Computed values

| crystal | space group | system | functional | work function [eV] | experiment |
|---|---|---|---|---|---|
| Sc2ReTc3 | P63/mmc | (10-11) surface | r2SCAN | 3.47 | - |
| calcium germanide CaGe<sub>2</sub> | I4<sub>1</sub>/amd, no. 141 | (101) face | PBEsol | 2.98 | - |
| calcium yttrium telluride CaYTe<sub>2</sub> | Fd-3m, no. 227 | (100) face | r2SCAN | 2.85 | - |
| hcp Al | P6<sub>3</sub>/mmc, no. 194 | (0001) face | r2SCAN | 4.05 | Al (fcc, Fm-3m): work function = 4.3 eV |